{"formula": "VNiInBr6", "sg": "P312, #149", "xc": "GGA-PBEsol", "remark": "not the ground state", "bulk modulus B [GPa]": 17}
{"formula": "GaIr3V2", "sg": "P4/mmm, #123", "xc": "MACE-MPA-0 (machine-learned potential)", "bulk modulus B [GPa]": 249}
{"formula": "Ag2Sr2SeTeF2", "sg": "P4mm, #99", "xc": "GGA-PBEsol", "bulk modulus B [GPa]": 57}
{"formula": "Al2PbS4", "sg": "I422, #97", "xc": "SG4", "bulk modulus B [GPa]": 44}
{"formula": "ordered Zn0.75Cd0.25O2", "sg": "R-3, #148", "xc": "GGA-PBEsol", "bulk modulus B [GPa]": 147}
{"formula": "ordered Cd0.5Hg0.25Mg0.25Se", "sg": "Pmm2, #25", "xc": "GGA-PBEsol", "bulk modulus B [GPa]": 50}
{"formula": "PtPbS2Se2", "sg": "Imm2, #44", "xc": "PET-OMat-S (machine-learned potential)", "bulk modulus B [GPa]": 29}
{"formula": "Al2Ga2BAs5", "sg": "R3m, #160", "xc": "PET-OMat-S+D3(BJ) (machine-learned potential)", "bulk modulus B [GPa]": 78}
{"formula": "Hf2TaNb3N6", "sg": "R32", "xc": "SevenNet-l3i5 (machine-learned potential)", "bulk modulus B [GPa]": 271}
{"formula": "SnGa2ZnSr", "sg": "Imm2, #44", "xc": "GGA-PBEsol", "bulk modulus B [GPa]": 54}
{"formula": "SnGa2ZnAs4", "sg": "I-42m, #121", "xc": "GGA-PBEsol", "bulk modulus B [GPa]": 65}
{"formula": "ordered Hf0.75Ti0.25S2", "sg": "R-3m, #166", "xc": "PET-OMAD-S (machine-learned potential)", "bulk modulus B [GPa]": 45}
{"formula": "tin sesquiselenide", "sg": "R-3m, #166", "xc": "rVV10", "bulk modulus B [GPa]": 42}
{"formula": "ordered Mg0.4Cd0.2Zn0.4Te", "sg": "I-4m2, #119", "xc": "HSEsol", "bulk modulus B [GPa]": 45}
{"formula": "ZnNa4As2", "sg": "R-3m, #166", "xc": "PET-MAD-S 1.6 (machine-learned potential)", "bulk modulus B [GPa]": 23}
{"formula": "Au2Te2Se", "sg": "C2/m, #12", "xc": "optB88-vdW", "bulk modulus B [GPa]": 74}
{"formula": "laurite (ruthenium disulfide)", "xc": "GGA-PBEsol", "bulk modulus B [GPa]": 197}
{"formula": "AlRhCl6", "sg": "C2, #5", "xc": "rVV10", "bulk modulus B [GPa]": 26}
{"formula": "PtIrFeV", "sg": "Pmmm, #47", "xc": "GGA-PBEsol", "remark": "doubtful", "bulk modulus B [GPa]": 250}
{"formula": "TlKI2", "sg": "R3m, #160", "xc": "GGA-PBEsol", "bulk modulus B [GPa]": 15}
{"formula": "PtYP2", "sg": "I-4m2, #119", "xc": "SevenNet-0 (machine-learned potential)", "bulk modulus B [GPa]": 120}
{"formula": "Cd3Sn3S4Se2", "sg": "P3m1", "xc": "PET-OMat-S (machine-learned potential)", "bulk modulus B [GPa]": 56}
{"formula": "Al3AgTi", "sg": "P3m1, #156", "xc": "GGA-PBEsol", "bulk modulus B [GPa]": 95}
{"formula": "AlCoGe", "sg": "P4/nmm, #129", "xc": "GGA-PBEsol", "bulk modulus B [GPa]": 135}
{"formula": "TiTaN2", "sg": "Cmc2_1, #36", "xc": "PET-OMat-S (machine-learned potential)", "bulk modulus B [GPa]": 298}
{"formula": "NbVRe2", "sg": "Fm-3m", "xc": "GGA-PBEsol", "bulk modulus B [GPa]": 291}
{"formula": "V2WTaC4", "sg": "P3m1, #156", "xc": "GGA-PBEsol", "bulk modulus B [GPa]": 325}
{"formula": "Pd4Ti", "sg": "I4/m, #87", "xc": "EAM (force field)", "bulk modulus B [GPa]": 151}
{"formula": "Ni2Co2Mn", "sg": "C2/m, #12", "xc": "GGA-PBEsol", "bulk modulus B [GPa]": 133}
{"formula": "TaW2Ru2", "sg": "I4/mmm", "xc": "MACE-MPA-0 (machine-learned potential)", "bulk modulus B [GPa]": 257}
{"formula": "Nb5TaC3", "sg": "R3, #146", "xc": "PET-MAD-S 1.6 (machine-learned potential)", "bulk modulus B [GPa]": 210}
{"formula": "AlInSbBi", "sg": "Pmm2, #25", "xc": "vdW-DF2", "bulk modulus B [GPa]": 30}